DFT results

crystal, space group, method, energy relative to the P212121 phase [meV/atom]
Ag2Se, Cmcm, PET-OMAD-S (machine-learned potential), 27.17